4H-SiC (P63mc), Be on C's site, 4H polytype, charge +3, spin 1/2, on the quasi-cubic site of C, about C1 symmetry, nucleus: C with 1 Be at 1.83 Å and 4 Si at 1.89 to 1.95 Å, 4.94 Å from the atom with the most spin by r²SCAN on HSE06 geometries (remark: in a test radical the isotropic part was over 25% off the all-electron value) => ¹³C Fermi contact term a 41.4 MHz, anisotropic ¹³C HFC A_aniso (A∥ = A_iso + 2A_aniso) 6.75 MHz